{"compound": "orthorhombic SrPbGeO4", "space_group": "P212121", "system": "temp. 600 K", "method": "r²SCAN", "κ_lat (a axis) [W/mK]": 0.94, "b-axis lattice thermal conductivity [W/mK]": 0.91, "lattice thermal conductivity along the c axis [W/mK]": 1.0}
{"compound": "tetragonal YBi2O4I", "space_group": "P4/mmm", "system": "temp. 300 K", "method": "r²SCAN", "phononic part of the thermal conductivity [W/mK]": 6.0, "isotopically pure lattice thermal conductivity [W/mK]": 6.0, "κ_L at 100 nm grain size [W/mK]": 4.6, "thermal diffusivity of the lattice [mm²/s]": 3.1, "constant-volume volumetric heat capacity ρc_v [MJ/(m³ K)]": 1.93, "heat-capacity-weighted anharmonic phonon linewidth as a percentage of frequency": 2.9}
{"compound": "monoclinic YSb3O9", "space_group": "P21/m", "system": "temp. 300 K", "method": "r²SCAN", "phononic part of the thermal conductivity [W/mK]": 13, "isotopically pure lattice thermal conductivity [W/mK]": 13, "κ_L at 100 nm grain size [W/mK]": 7.4, "thermal diffusivity of the lattice [mm²/s]": 5.2, "constant-volume volumetric heat capacity ρc_v [MJ/(m³ K)]": 2.49, "heat-capacity-weighted anharmonic phonon linewidth as a percentage of frequency": 1.1}
{"compound": "monoclinic CuAl2CrTi2S8", "space_group": "Cm", "system": "temp. 300 K", "method": "r²SCAN", "phononic part of the thermal conductivity [W/mK]": 8.1, "isotopically pure lattice thermal conductivity [W/mK]": 8.2, "κ_L at 100 nm grain size [W/mK]": 3.6, "thermal diffusivity of the lattice [mm²/s]": 4.0, "constant-volume volumetric heat capacity ρc_v [MJ/(m³ K)]": 2.02, "heat-capacity-weighted anharmonic phonon linewidth as a percentage of frequency": 1.2}